V7AlN2 in Fm-3m by r2SCAN meta-GGA => density ρ 5.701 g cm⁻³, average nearest-neighbor distance 2.119 Å, length of lattice vector a 7.827 Å, average distance from the V site to its first coordination shell 2.362 Å
monoclinic SnSc$_6$GeSe$_4$ in #12 by r2SCAN+rVV10 => DOS near E$_F$ (about ±0.4 eV) 0.434 states/eV per atom
orthorhombic Ti$_2$MoNbO$_8$ in #21 by r2SCAN meta-GGA => density ρ 4.634 g cm⁻³, average nearest-neighbor distance 1.968 Å, length of lattice vector a 5.493 Å, lattice parameter b 9.792 Å, cell parameter along the c axis 5.497 Å, Mo-site bond length averaged over the 6 nearest neighbours 2.063 Å
YWO4 in Cmmm, +3% biaxial strain in the (010) plane, other dimensions held by DFT (PBEsol) => calculated E$_{gap}$ 0.00 eV
HfVSeTe3 in Pm, on the lattice of HfNbSeTe3 by HSE06 hybrid DFT => magnetic moment 0.25 μ_B/atom
tetragonal TaZrSrBaO$_6$ in #119 by r2SCAN meta-GGA => atomic volume 14.0 A^3/atom
orthorhombic Zr$_2$TiN in #71 by MACE-MPA-0 (machine-learned potential) => Hill shear modulus 63.82 GPa, E$_{VRH}$ 164.6 GPa, Poisson's ratio (Voigt–Reuss–Hill average) 0.290, polycrystalline longitudinal sound velocity 6.041 km/s, shear sound speed (polycrystalline) 3.286 km/s, Debye temperature derived from elastic moduli 423.1 K
monoclinic Ca$_4$Cd$_2$As$_2$BiSb in #8 by DFT (PBEsol) => calculated min. direct gap 0.495 eV
orthorhombic Ag$_4$Au$_3$ in #71, +2.25% uniaxial strain along [100], other dimensions held by EAM (force field) => strain energy per atom 4.774 meV atom⁻¹, tension-positive uniaxial stress 3.801 GPa
orthorhombic Zn$_3$Mg$_2$Se$_5$ in #44 by evGW0@PBEsol => calculated min. direct gap 3.019 eV
cubic Mg$_6$GeO$_8$ in #225, -1.6% biaxial strain in the (001) plane by BLYP => directional harmonic mean hole mass ⟨1/m$_h$*⟩⁻¹ 1.322 m₀
Ge7S2SeTe4 in R3m, +1.6% biaxial strain in the (0001) plane, other dimensions held by r2SCAN meta-GGA (remark: doubtful: the result may have an error that comes from the set-up or the analysis) => average electron effective mass 0.27 m₀
tetragonal FeLuC$_2$ in #129 by mBEEF => magnetic moment 0.43 μ_B/atom
orthorhombic Mn$_2$CdSSe$_2$ in #44 by r2SCAN meta-GGA (remark: not the ground state) => average electron effective mass 0.11 m₀
cubic germanium tetrahydride (GeH$_4$) in #217, at 1 GPa by HSE06+BSE => binding energy of the lowest zero-momentum exciton 1.404 eV, energy of the lowest optically active exciton 6.291 eV, refractive index at 589 nm including excitonic effects 1.869
Pb4SSe2Te in P2/m, at 1.5 GPa by GAM => atomic volume 31.9 A^3/atom
orthorhombic AgNCO in #63 by r2SCAN+rVV10 => calculated min. direct gap 2.490 eV
monoclinic Hg$_2$PdK$_2$Cl$_8$ in #12 by DFT (PBEsol) => mean high-frequency relative permittivity 3.614, mean long-wavelength refractive index 1.901
tetragonal In$_5$AuS$_4$Se$_4$ in #111 by HSE06 hybrid DFT => calculated E$_{gap}$ 1.24 eV
PdSi4 in Ccce by MACE-MPA-0 (machine-learned potential) (remark: doubtful: it relaxed to a cell whose proportions differ from the given one's by over 8%) => formation energy 0.01 eV/atom
monoclinic InK$_4$BrCl$_4$ in #8, -2.4% biaxial strain in the (001) plane by SOGGA => directional harmonic mean hole mass ⟨1/m$_h$*⟩⁻¹ 0.805 m₀
rhombohedral Ga$_4$NiCo$_2$Y in #166, -1.5% uniaxial strain along [0001] by r2SCAN meta-GGA => DOS near E$_F$ (about ±0.2 eV) 0.526 states/eV per atom, strain energy per atom 1.606 meV atom⁻¹, tension-positive uniaxial stress -2.316 GPa
CdIr2Ga2 in P4/mbm by PET-MAD-S 1.6 (machine-learned potential) => atomic volume 15.4 A^3/atom
rhombohedral CrAs$_2$Se$_6$ in #146, +1.6% biaxial strain in the (0001) plane by HSEsol => magnetic moment 0.22 μ_B/atom
tetragonal Pt$_4$ScCa$_3$ in #123 by HSE06 hybrid DFT => calculated E$_{gap}$ 0.00 eV
Gd3Si2 in P4/mbm by DFT (PBEsol) => c$_{13}$ 48.75 GPa, c$_{33}$ 97.61 GPa, c$_{44}$ 57.87 GPa, maximum spin magnetic moment on a single atom 7.154 μ_B, Poisson's ratio (Voigt–Reuss–Hill average) 0.239, polycrystalline longitudinal sound velocity 4.256 km/s
cubic GaCu$_2$Ti in #225 by DFT (PBEsol) => atomic volume 13.0 A^3/atom
tetragonal SnCuAg in #139 by MS-PBEl => atomic volume 18.1 A^3/atom
trigonal Ti$_2$SiWC$_4$ in #156 by OFR2 (remark: doubtful: it includes the strain energy of another functional's geometry) => formation energy -0.06 eV/atom
monoclinic SnBa$_2$O$_2$Se$_2$ in #11 by HSEsol => threshold energy for strong absorption (10 per micrometer) 3.456 eV, spectral reflectance at 589 nm 16.24 %, 589 nm refractive index 2.350, extinction coefficient k at 589 nm 0.000, 193 nm refractive index 2.332, extinction coefficient k at 193 nm 1.589
tetragonal AgPt$_6$Fe in #123 by rMS-RPBEl => DOS near E$_F$ (about ±0.2 eV) 0.796 states/eV per atom, degree of spin polarisation around E$_F$ -3.56 %, maximum spin magnetic moment on a single atom 3.432 μ_B
orthorhombic AlCo$_3$Mo$_2$ in #65 by vdW-DF-cx => DOS near E$_F$ (about ±0.2 eV) 0.802 states/eV per atom